orthorhombic O2Pb (space group Pnma, no. 62), -0.75% (010) biaxial strain by hybrid DFT (HSE06) (remark: doubtful) => calculated lowest direct bandgap 0.578 eV
monoclinic C8H4Cl2O2 (space group C2/c, no. 15) by r2SCAN+D3(BJ) => crystallographic density Dx 1.744 g/cc, average distance from each atom to its closest neighbor 1.261 angstrom, a 16.79 angstrom, unit-cell edge length b 3.691 angstrom, lattice parameter c 13.81 angstrom, lattice parameter β (conventional cell) 115.3 degrees
hexagonal AlC2TiV2 (space group P63/mmc, no. 194) by DFT (r2SCAN) => C33 361.7 GPa, C44 164.4 GPa, Poisson's ratio (Voigt–Reuss–Hill average) 0.202, longitudinal sound velocity vl (polycrystalline) 9.006 km s⁻¹, isotropic aggregate VS 5.506 km s⁻¹, elastic-constant Debye temperature TD 806.0 K
Co5Cu3 (space group R-3m) by DFT-PBEsol => calculated electronic band gap 0.0 eV
RbSeO2F (space group P21/m), -1.6% biaxial strain in the (001) plane by r2SCAN+rVV10 => calculated electronic band gap 4.1 eV
tetragonal Al4Ga2P3Sb3 (space group P-4m2, no. 115), P-4m2 configuration, 22% heteroatomic pairs by hybrid DFT (HSE06) => a 4.102 angstrom, lattice parameter c 17.48 angstrom, crystallographic density Dx 3.982 g/cc, average distance from each atom to its closest neighbor 2.472 angstrom
orthorhombic Cd3MgS2Te2 (space group Pmm2, no. 25) by hybrid DFT (HSE06) => calculated lowest direct bandgap 1.772 eV
monoclinic Ge4MgSr4Zn3 (space group C2/c, no. 15) by hybrid DFT (HSE06) => calculated electronic band gap 0.0 eV
monoclinic Fe2Ge3Nb2Sc2Si (space group Cm, no. 8) by DFT (r2SCAN) => mean atomic volume 16 Å³ per atom
C10H8 (space group P21/c) by DFT (LDA) (remark: doubtful) => hole effective mass (harmonic mean over directions) 2.961 m_e
orthorhombic CrIrTe (space group Cmcm, no. 63), under 4 GPa by optB86b-vdW => mean atomic volume 19 Å³ per atom
MoCo (space group R-3m) by hybrid DFT (HSE06) (remark: not the ground state; doubtful: it includes the strain energy of another functional's geometry) => formation energy 0.3 eV atom⁻¹
rhombohedral FeNb2V3 (space group R-3m, no. 166), +0.8% (0001) biaxial strain by DFT (LDA) => average DOS within approximately ±0.2 eV of the Fermi level 0.942 states/eV per atom
ScSb2 (space group P4/nmm) by PBEsol+SOC => average DOS within approximately ±0.4 eV of the Fermi level 0.583 states/eV per atom
RaSr2PdO5 (space group Immm), +1.6% uniaxial strain along [010] by PET-MAD-S 1.6 (machine-learned potential) => mean atomic volume 16 Å³ per atom
rhombohedral CsLaSeTe (space group R3m, no. 160) by PET-OMat-S (machine-learned potential) => formation energy -1.7 eV atom⁻¹